gallium phosphide (GaP), defect pair of a Si dopant on a Ga site and a Si dopant on a Ga site, charge +1, C2v symmetry, local vibrational mode: the highest of 6, shared by the defect's Si and Si; DFT-r2SCAN; angle of the motion from a ⟨110⟩ direction (for the other of the defect's two Si) 2 degrees